Calculated properties

According to GGA-PBE, a neutral B-on-P antisite defect (site 2 of 2) in hexagonal BP (space group P-6m2, hexagonal) (36-atom supercell) has a theoretical gap between filled and empty levels of 0.000 eV.
According to r2SCAN+D3(BJ), a nanosheet of tetragonal LiSbSe<sub>2</sub> (space group P4/nmm, tetragonal) (2-layer stack) (remark: doubtful) has a work function of 4.59 eV.
When TiO2 (I41/amd) is measured, the smallest direct gap is 3.5 eV (anatase). At the GGA-PBEsol level, anatase (TiO<sub>2</sub>) shows a theoretical smallest direct gap of 2.414 eV.
At the GGA-PBE level, a neutral Si monovacancy (next to 9 Si, 2 Ti and 3 Zr) in orthorhombic ordered Zr<sub>0.5</sub>Ti<sub>0.5</sub>Si<sub>2</sub> (space group F222, orthorhombic) (36-atom supercell, elemental reference states) shows a formation energy of 2.35 eV.
According to GGA-PBEsol, a thin film exposing the (110) face of BeNi (approx. thickness 11 Å, Ga instead of the outermost Be) has a work function of 4.18 eV.
At the MACE-MPA-0 (machine-learned potential) level, orthorhombic TiWSi<sub>4</sub> (space group F222, orthorhombic) shows a lowest optical phonon at the zone centre (negative if imaginary) of 149.4 cm⁻¹.
At the r²SCAN level, rhombohedral TiTaC<sub>2</sub> (space group R-3m, rhombohedral) shows a density of states within about 0.4 eV of the Fermi level of 0.281 states/eV per atom.
According to PET-OMat-S (machine-learned potential), trigonal TaNbWRu<sub>9</sub> (space group P3m1, trigonal) has a formation energy of -0.11 eV per atom.
According to GGA-PBEsol, monoclinic Ti<sub>2</sub>PtNiSi<sub>2</sub> (space group P2<sub>1</sub>/m, monoclinic) has a density of states within about 0.4 eV of the Fermi level of 0.515 states/eV per atom.
According to PBE+D3, a neutral F monovacancy (site 2 of 3) in orthorhombic ordered Mg<sub>0.75</sub>Zn<sub>0.25</sub>F<sub>2</sub> (space group Immm, orthorhombic) (36-atom supercell) has a net spin moment of the cell of 1 μB and a largest spin moment on one atom of 0.709 μB.
At the GGA-PBEsol level, the (11-20) face of trigonal In<sub>3</sub>NPAs (space group P3m1, trigonal) (slab thickness = 7.9 Å) shows an electron affinity of 4.50 eV.
At the r²SCAN level, a neutral S monovacancy (next to 3 In) in a sheet of ordered In<sub>0.5</sub>Ga<sub>0.5</sub>S (36-atom supercell) (remark: doubtful) shows an ionization potential of 6.08 eV.
According to PBE0, the (001) face of FeSi-type RuSi (slab thickness = 16.6 Å) has a work function of 4.79 eV.
At the TPSS level, monoclinic Ba<sub>3</sub>Cd<sub>2</sub>Sb<sub>4</sub> (space group C2/m, monoclinic) (remark: doubtful: it includes the strain energy of another functional's geometry) shows a formation energy of -0.81 eV per atom.
According to GGA-PBE, ZnSeO4 (space group P2/c) has a volume of 10.6 Å³ per atom.
At the MACE-MPA-0 (machine-learned potential) level, monoclinic MgZnGeO<sub>4</sub> (space group C2/m, monoclinic) shows a shear modulus (Hill average) of 22.67 GPa, a Young's modulus (Hill average) of 63.61 GPa and a Poisson's ratio (Hill average) of 0.403.
In the lab, Ta2O5 (phase not stated) shows an electron affinity of 3.2 eV. At the HSE06@PBE level, the (010) face of orthorhombic Ta<sub>2</sub>O<sub>5</sub> (space group Pmmn, orthorhombic) (slab thickness = 19.5 Å) shows an electron affinity of 4.04 eV.
According to PET-MAD-S 1.6 (machine-learned potential), orthorhombic Ta<sub>3</sub>W<sub>2</sub>C<sub>5</sub> (space group Immm, orthorhombic) has a formation energy of -0.35 eV per atom.
At the PET-OMat-S (machine-learned potential) level, the (010) surface of GeSc2Se2Te2 (space group Imm2) (8.5 Å film) shows a surface energy of 0.22 J/m².
At the GGA-PBE level, a thin film exposing the (11-20) face of Bi (approx. thickness 12 Å, Sn instead of the outermost Bi) shows a mean distance to the nearest neighbour of 3.039 Å, a height between the outermost atoms of 8.764 Å and a distance from a replaced site to the nearest atom of the rest of the film of 3.025 Å.
According to GGA-PBEsol, the (010) face of orthorhombic Cd<sub>2</sub>SnO<sub>4</sub> (slab thickness = 14.9 Å) has an ionization potential of 5.94 eV.
At the PET-OMat-S (machine-learned potential) level, the (001) face of B20 CoSi (space group P2<sub>1</sub>3, cubic) (slab thickness = 8.9 Å) shows a surface energy of 1.89 J/m².
According to r²SCAN, a B dopant on a Si site (site 1 of 3) in orthorhombic Si<sub>3</sub>C (space group Imm2, orthorhombic) (3.33% B-doped) has a density of states within about 0.4 eV of the Fermi level of 0.090 states/eV per atom.
At the LDA level, the (010) face of monoclinic AgCu<sub>2</sub>Sn (space group P2<sub>1</sub>/m, monoclinic) (slab thickness = 8.7 Å) shows a mean distance to the nearest neighbour of 2.584 Å, a distance between the film's outermost nuclei of 6.853 Å and a shortest distance between two atoms of 2.503 Å.
According to LDA, a nanosheet of monoclinic HfTaTe<sub>4</sub> (space group P2/m, monoclinic) (1L nanosheet) has a theoretical band gap of 0.00 eV.
According to GGA-PBEsol, trigonal CrFeTe<sub>2</sub> (space group P3m1, trigonal) has a density of states within about 0.4 eV of the Fermi level of 0.888 states/eV per atom, a spin polarisation near the Fermi level of -7.45 % and a largest spin moment on one atom of 3.440 μB.
At the PW91 level, the (010) face of orthorhombic ordered PbS<sub>0.6</sub>Se<sub>0.4</sub> (space group Immm, orthorhombic) (slab thickness = 6.1 Å) shows an ionization potential of 4.47 eV.
Experiment gives CdS (phase not stated) an ionisation energy of 6.7 eV (single crystal, (110) face, 1x1 surface). At the HSE06@PBE level, the (110) face of zinc-blende CdS (slab thickness = 4.2 Å) shows an ionization potential of 6.67 eV.
At the GGA-PBEsol level, the neutral Sn self-interstitial in NaCl-type SnSe (32-atom supercell) shows a largest shift of a host atom of 0.345 Å.
According to r2SCANh, the (100) face of monoclinic KAgSb<sub>2</sub>S<sub>4</sub> (space group C2, monoclinic) (slab thickness = 6.8 Å) has an electron affinity of 2.86 eV.
According to GGA-PBE, hexagonal ordered MnSb<sub>0.75</sub>As<sub>0.25</sub> (space group P-6m2, hexagonal) has a density of 7.088 g/cm³, a mean distance to the nearest neighbour of 2.677 Å, a lattice constant a of 3.992 Å, a lattice constant c of 11.20 Å, a mean distance from Sb to its 6 nearest neighbours of 2.713 Å and a mean distance from As to its 6 nearest neighbours of 2.649 Å.
According to MS2, SbVSe4 (space group P-6m2) has a density of states within about 0.4 eV of the Fermi level of 0.402 states/eV per atom, a spin polarisation near the Fermi level of 16.98 % and a largest spin moment on one atom of 1.104 μB.